Computed values

Crystal & Space group & Method & Minimum optical phonon frequency ω_min at the Γ point (imaginary modes negative) [cm⁻¹] & Mean κ_lat (T = 300 K) [W/(m·K)] & Tr(κ_L)/3 at 300 K with zero isotopic mass variance [W/(m·K)] \\
\hline
PtBaO3 & Cmcm & r²SCAN & 81.28 & 23.35 & 23.69 \\